With DFT (r2SCAN), we obtain for one Cl atom captured by the Ta monovacancy in TaB₂ (P6/mmm) (Cl coordination: 10 B + 2 Ta) (remark: the real crystal is probably full of vacancies, unlike this ideal one) a d_min(Cl-B) of 2.22 Å, a d_min(Cl-Ta) of 2.47 Å and a distance from Cl to the nearest ideal Ta lattice site (vacant) of 0.69 Å.